DFT results

r2SCAN predicts that NbMoNi6 (space group P-3m1) (2 + 2 superlattice) has a mass density of 9.505 g/cm3, an avg. NN distance r_NN of 2.504 angstrom, a lattice parameter a of 5.049 angstrom, a lattice parameter c of 8.563 angstrom, an average distance from Mo to its 12 nearest neighbors of 2.551 angstrom and an average distance from Nb to its 12 nearest neighbors of 2.572 angstrom.
SOGGA predicts that Mg₄La₆GaSn (space group Cmmm, orthorhombic) (1 + 1 superlattice) has a mean density of states in a window of roughly ±0.4 eV centred on E_F of 0.871 states/eV per atom.
PBEsol+D3(BJ)+SOC gives Sn₃Te (space group P4/mmm, tetragonal) a calculated band gap of 0.0 eV.
r2SCAN gives GdYIn₂Al₄ (space group P4/mmm, tetragonal) (1 + 1 superlattice) a magnetic moment per atom of 0.9 μ_B/atom.
EAM (force field) predicts that ordered Mo₀.₅W₀.₅Al₅ (space group P321, trigonal) (2 + 2 superlattice) has an average volume per atom of 17 Å³ per atom.
PET-OMat-S (machine-learned potential) predicts that TaVIr2 (space group P4/mmm) (3 + 3 superlattice) has an average volume per atom of 15 Å³ per atom.
r2SCAN predicts that Ba2SrMgSe2S2 (space group Pm) (3 + 3 superlattice) has an average volume per atom of 29 Å³ per atom.
PBEsol gives Rb₂SrCaAsP (space group Pmm2, orthorhombic) (1 + 1 superlattice) a B_0 of 22 GPa.
r2SCAN gives HfTiV₄Mo₂N₄ (space group Pmn2₁, orthorhombic) (2 + 2 superlattice) an average distance from Hf to its 3 nearest neighbors of 2.104 angstrom.
HSEsol predicts that HfTiI₅Br (space group Amm2, orthorhombic) (2 + 2 superlattice) (remark: doubtful) has a highest spin magnetic moment among all atomic sites of 1.048 μ_B.
r2SCAN gives AuAlS₂ (space group P3m1, trigonal) (remark: doubtful) an electron effective mass of 0.20 mₑ.
HSE06+BSE predicts that Mg2SiGeO6 (space group C2/m) (1 + 1 superlattice) has a n at 589 nm including e–h interaction of 1.938.